triclinic C16H48Ge4Tl2P2 in P-1 by HSE06+D3 (remark: doubtful) => hole effective mass (harmonic mean over directions) 8.571 m₀
Nb2MoRu4Ag in P4/mmm, -1% biaxial strain in the (001) plane by DFT-PBEsol => N(E) within ~0.2 eV of EF 0.834 states/eV per atom, energy difference ΔE with respect to the unstrained lattice 0.940 meV per atom, average in-plane normal stress (+ tensile, − compressive) -1.020 GPa